Simulation summary

According to r²SCAN, Ta2NbVC4 in Pmmn has a magnetic moment per atom of 0.00 μ_B/atom.
According to r²SCAN, Zr3Ge2Sb4 in Pmm2, orthorhombic has a magnetic moment per atom of 0.00 μ_B/atom.
At the HSE06 level, In3PtIr5GeS4 in P2, monoclinic shows a magnetic moment per atom of 0.00 μ_B/atom.
At the r²SCAN level, VScO3 in R-3, rhombohedral (remark: the magnetic order is undecided) shows a magnetic moment per atom of 0.40 μ_B/atom.